When Ag1 Ba1 S2 Se1 Y1 [Cmcm] is calculated with DFT (r2SCAN), the lowest optical phonon at the zone centre (negative if imaginary) is 35.46 cm⁻¹.
When In1 Pd2 Zn1 [Fm$\bar{3}$m] is calculated with optB88-vdW, the volume is 16 Å³/atom.
When In1 N1 Zr2 [P6$_{3}$/mmc] (+1.5% strain along the [0001] axis, no transverse cell relaxation) is calculated with BEEF-vdW, the density of states within about 0.2 eV of the Fermi level is 0.425 states/eV per atom, the energy relative to the unstrained cell is 2.416 meV/atom and the uniaxial stress, positive in tension is 3.079 GPa.
When B4 MgSe is calculated with hybrid DFT (HSE06), the volume is 26 Å³/atom.